Simulation summary

1. am-InGaZnO4, Zn atom (bonded to 4 O; to 5 O without the defect; 3.78 Å from the defect) at an O vacancy holding two H (charge +2; as one H on metal and a hydroxyl; the missing O was bonded to 2 In, 1 Ga and 1 Zn; nearest metals In at 2.0 Å, Zn at 2.1 Å, Ga at 2.3 Å, In at 2.8 Å and Zn at 3.2 Å): LAK on r2SCAN geometries (remark: such values missed their lab check; a learned potential made the glass) ⁶⁷Zn NMR quadrupolar coupling parameter C_Q -23.5 MHz
2. Pca2₁ Hf0.5Zr0.5O2 with La on 6.25% and Ta on 6.25% of the cation sites, stress-free, one quasi-random Hf14Zr14La2Ta2O64 cell, uniform polarization reversal with the polar and spacer layers swapping roles: r²SCAN (remark: the same calculation in r2SCAN+rVV10 missed its lab check; another path to the same state is lower; real films switch at far lower fields) ideal coercive field from the steepest point of the switching energy profile, forward 8.5 MV/cm, intrinsic coercive field for backward switching, from the steepest slope of the energy path 9.9 MV/cm
3. Si3N4 (P63/m), β-Si3N4-type structure, in compression along [0001], other stresses relaxed: HSE06 on r2SCAN geometries (remark: past the first instability in r2SCAN; on a coarse k-mesh that may miss the band edges) band-gap energy at the highest point of the r2SCAN stress–strain curve 0.00 eV
4. an adlayer of NH2 on W(110), 1.14 nm² cell: rev-vdW-DF2 average formation energy per adsorbate at a coverage of 10.5 nm⁻², relative to gas-phase NH3 and H2 -0.99 eV, average formation energy per adsorbate at a coverage of 12.3 nm⁻², relative to gas-phase NH3 and H2 -0.82 eV, average formation energy per adsorbate at a coverage of 14.1 nm⁻², relative to gas-phase NH3 and H2 -0.66 eV
5. polar orthorhombic ZrO2, titanium dopant on a zirconium site, with the pure elements as reservoirs: HSE (remark: a hybrid suits this metal reservoir poorly; not checked against measurements) formation energy with the Fermi level at midgap 1.75 eV, most stable charge state with the Fermi level at midgap 0.00 e, defect formation energy at the valence band maximum (q = +2) -0.35 eV, defect formation energy at the valence band maximum (q = 0) 1.75 eV, defect formation energy at the valence band maximum (q = -1) 5.48 eV, defect formation energy at the valence band maximum (q = -2) 10.44 eV
6. amorphous Ga-Zn oxide (Ga:Zn = 1:1), Zn atom (with a share of the trapped electrons; neighbours O at 1.92 and 1.93 Å; nearest metal Zn at 2.44 Å; 4.16 Å from the defect) at interstitial H (charge -1; as a hydroxyl; nearest metals Ga at 2.4 Å, Zn at 2.4 Å, Zn at 2.7 Å, Zn at 3.1 Å and Zn at 3.2 Å): LAK ΔSCF on r2SCAN geometries (remark: not checked against measurements; a learned potential made the glass; metals trap two of the electrons, and in HSE06 such forms are almost never as stable as charge +1; includes a lasting rearrangement of the glass; without the cell's charged background, about 0.2 eV higher per unit of positive charge) ΔBE(Zn 2p) relative to the Zn mean in the defect-free film 0.34 eV
7. MoOCl4* + B* → MoOCl3* + BCl* on Mo(110) predosed to 23.2 B per nm², 1.12 nm² cell: harmonic transition-state theory on r2SCAN+rVV10//rev-vdW-DF2 (remark: the same calculation in rev-vdW-DF2 missed its lab check on clean surfaces' barriers; an adsorbed state may be short-lived; the barrier may be too high, as the path starts above the reactants' lowest state; DFT didn't follow the whole path) base-10 logarithm of the per-site forward rate constant in s⁻¹ at 200 °C and unit coverages -2.4, base-10 logarithm of the per-site forward rate constant in s⁻¹ at 300 °C and unit coverages 0.0, base-10 logarithm of the per-site forward rate constant in s⁻¹ at 400 °C and unit coverages 1.8
8. gaseous TeMe(SiH3), name: methyl(silyl)tellurium: PBE0-D3(BJ)//ωB97X-D3(BJ) (remark: not checked against measurements) vertical ionization potential 8.12 eV, adiabatic IE 7.95 eV, EA_ad (anion is a loosely bound fragment complex) 0.24 eV, vertical detachment energy of the anion (weakly bound fragments) 2.36 eV